## HfO2(-111) (monoclinic, hydroxylated, terminal OH 2.3/nm², bridging OH 2.3/nm²), band of the Hf-Cl stretch of Cl bonded to Hf (mixed with the skeletal bend at Hf bonded to three Cl and three O; skeletal bend at Hf bonded to Cl and six O; one mode per cell) at the reacting site before the step O-HfCl3* + H2O → O-HfCl2(OH)* + HCl (earlier: HfCl4 binds at O-H and loses Cl as HCl), A_cell = 1.3 nm²
r2SCAN+rVV10 results
remark: less sure, as it couples to atoms that were held
weight of the assigned motion in the band: 43 %